DFT results

With optB88-vdW//rev-vdW-DF2, we obtain for the SiH3Cl* → SiH3* + Cl* step on Co/Si-terminated CoSi(100) carrying 2.6 preadsorbed acetylacetonate (acac) ligands per nm² (1.56 nm² cell, acac: acetylacetonate) (remark: not checked against measurements) a ΔE_rxn (species adsorbed separately) of -0.01 eV. With r2SCAN+rVV10, we obtain for the reaction SiH4(g) + H* → SiH3* + H2(g) (exchange with a surface group; the molecule's Si atom gives one of its own H atoms to the leaving group, and takes the surface's) at a surface Si atom on H-covered 4H-SiC(0001) (0.98 nm² cell) (remark: not checked against measurements) a ΔE_rxn from the separated reactants to the separated products, at the most favourable site found of 0.17 eV. Calculations on the surface reaction BHF_ads → BH_ads + F_ads on single-crystal Ir(100) with rev-vdW-DF2 (remark: not checked against measurements) yield a ΔE_rxn (species adsorbed separately) of -0.05 eV. With RPBE//r2SCAN+rVV10, we obtain for the reaction O-H* + O-Ti(C5Me5)(OMe)2* → (O)2Ti(C5Me5)(OMe)* + MeOH (later ligand exchange; following O-H* + Ti(C5Me5)(OMe)3 → O-Ti(C5Me5)(OMe)2* + MeOH; the grafted Ti is bonded to one O of the surface) on a-SiO2 slab with a surface OH concentration of 4.1 per nm² (periodic cell with a 1.45 nm² cross section) (remark: not checked against measurements; one patch of a glass that a learned potential made) a reaction energy to separated products at the most favourable site found of 0.38 eV. Calculations on the decomposition of surface-bound HCHO to surface-bound HCO and H on Ru(0001) with 2.9 coadsorbed PF3 per nm² (simulation cell of 1.02 nm² in the surface plane) with optB88-vdW//rev-vdW-DF2 (remark: not checked against measurements) yield a ΔE_rxn (species adsorbed separately) of -0.26 eV. Calculations on NH3* → NH2* + H* on acac-precovered Rh(211) (1.7 acac/nm²) (1.78 nm² cell, acac: acetylacetonate) with rev-vdW-DF2 (remark: not checked against measurements) yield a ΔE_rxn (species adsorbed separately) of -0.13 eV. Calculations on the reaction Al(dmap)I2* → Al(dmap)I* + I* on Al-terminated NiAl(100) (dmap: 1-dimethylamino-2-propoxide) with r2SCAN+rVV10//rev-vdW-DF2 (remark: this method puts whole depositions too far uphill) yield a ΔE_rxn (species adsorbed separately) of -0.31 eV. Calculations on H atom transfer from adsorbed H2O to the Al-terminated Ni2Al3(10-11) surface, leaving OH* with optB88-vdW//rev-vdW-DF2 (remark: not checked against measurements) yield a ΔE_rxn (species adsorbed separately) of -1.66 eV. Calculations on the reaction AlH3Cl* → AlH2Cl* + H* on Al/Ru-terminated RuAl(110) with RPBE//rev-vdW-DF2 (remark: this method puts whole depositions too far uphill) yield a ΔE_rxn (species adsorbed separately) of -1.09 eV. Calculations on the dissociation step *Hf(NH2)F3 → *HfF3 + *NH2 on the (100) facet of HfN terminated by both Hf and N with r2SCAN+rVV10//rev-vdW-DF2 (remark: this method puts whole depositions too far uphill) yield a ΔE_rxn (species adsorbed separately) of 0.84 eV. Calculations on the reaction Ge-S + HBr → Ge-Br + H-S of one molecule with one Ge-S bond in amorphous phase of GeS2 (representative scissile bond of 2.21 Å, attacked Ge center 4-fold coordinated by S, departing S 2-fold by Ge with a bond angle of 98°) with PBE0-D3(BJ) on r2SCAN+rVV10 geometries (remark: the same calculation in r2SCAN+rVV10 missed its lab check on reaction energies; a learned potential made the glass; other bonds change too) yield a reaction energy relative to the gas-phase molecule and the pristine glass (negative = exothermic) of -0.12 eV. With RPBE//r2SCAN+rVV10, we obtain for the etch step PF3(g) → F (on 1 Ga) + PF2 (on 1 Ga and 1 N), with the surface's Ga-N formed, and Ga-N parted (PF3 breaking its P-F bond) on bare (10-10) surface of GaN (periodic slab with a lateral area of 0.99 nm²) (remark: not checked against measurements) a product energy relative to the separated reactants of -1.13 eV. Calculations on the reaction SiH2Cl* → SiH2* + Cl* (decomposition of an adsorbed fragment; the group's Cl moves to a surface Ge atom that is three or more bonds from its site, and its Si atom bonds to a surface Ge atom that is two bonds from its site) at the two atoms of one dimer (Ge-SiH2Cl and Ge-Cl) on otherwise clean Ge(001)-2×1 with an in-plane strain of −1.5% (2.48 nm² slab cell) with rev-vdW-DF2//r2SCAN+rVV10 (remark: not checked against measurements; a state with two lone dangling bonds may have a lower, spin-polarized form; the reference surface relaxed to a lower form) yield a reaction energy of 0.65 eV. Calculations on the reaction Ta((CH3)3CN)(N(CH3)2)3(NH2)* + H* → Ta((CH3)3CN)(N(CH3)2)2(NH2)* + HN(CH3)2* on N-terminated ε-TaN(10-11) with rev-vdW-DF2 (remark: this method puts whole depositions too far uphill) yield a ΔE_rxn (species adsorbed separately) of -1.11 eV. With r2SCAN+rVV10//rev-vdW-DF2, we obtain for I transfer from adsorbed SiI3N(CH3)2 to the Mo/Si-terminated tetragonal MoSi2(110) surface to give SiI2N(CH3)2* and I* (remark: not checked against measurements; an adsorbate has partly split) a ΔE_rxn (species adsorbed separately) of -1.07 eV. Calculations on the reaction OMe* → H2C=O* + H* (ligand's decomposition on a metal; following MeOH → OMe* + H) on clean Pt(111) (1.07 nm² slab cell) with RPBE//r2SCAN+rVV10 (remark: not checked against measurements; its electronic state is in doubt) yield a reaction energy of -0.40 eV and a best-site reaction energy to the product, among the sites sampled of -0.32 eV. Calculations on the reaction SiH2Cl2 → SiH2Cl* + Cl* (dissociative adsorption) on bare wurtzite ZnO(10-10) (periodic cell with a 1.34 nm² cross section) with rev-vdW-DF2//r2SCAN+rVV10 (remark: not checked against measurements) yield a reaction energy from infinitely separated reactants to the product, best site found of -2.40 eV.